wurtzite zinc oxide, -3% biaxial strain in the (10-10) plane, other dimensions held | HSE | average nearest-neighbour interatomic distance 1.937 Å | shortest center-to-vertex distance in the Zn coordination polyhedron 1.937 Å | maximum first-shell bond length around zinc 1.950 Å
F (fluorine) (P6_3/m), at 2 GPa | HSE06+D3 | average nearest-neighbour interatomic distance 1.387 Å | shortest center-to-vertex distance in the F coordination polyhedron 1.387 Å | maximum first-shell bond length around fluorine 1.387 Å